Formula; Symmetry; Case; Method; Remark; Result
tetragonal AuPd2Zn3; P4/mmm; Pd-site Ag, x_Ag = 25%; OFR2; -; density of states within about 0.4 eV of the Fermi level 0.309 states/eV per atom
(100) tetragonal RbSbSr surface; P4/nmm; d_slab = 8.4 Å; PBEsol; -; surface energy 0.4 J/m2
monoclinic KLaO6Zr2; C2/m; -; r2SCAN; -; "lattice constant a 11.88 Å; lattice constant b 5.753 Å; lattice constant c 6.049 Å; density 3.988 g/cm³; mean distance to the nearest neighbour 2.108 Å; β of the conventional cell 113.2 °"
tetragonal In3MgRh4; I4/mmm; neutral In antisite on the Mg site, simulation box of 32 atoms; r2SCAN; -; density of states within about 0.4 eV of the Fermi level 0.287 states/eV per atom
cubic GaGePt; F-43m; -; HSE06; -; density of states within about 0.4 eV of the Fermi level 0.260 states/eV per atom
cubic As3Sc4Se; Pm-3m; -; HSEsol; -; "Poisson's ratio (Hill average) 0.224; longitudinal speed of sound in a polycrystal 6.091 km/s; transverse speed of sound in a polycrystal 3.634 km/s; elastic Debye temperature 443.0 K"
monoclinic Bi3SbTe6; P2_1/m; -; HSE06; doubtful: it includes the strain energy of another functional's geometry; formation energy -0.2 eV/atom
monoclinic GeLi4Pb2S4Se4Sn; P2; -; AM05; -; mean electron effective mass 0.48 m_e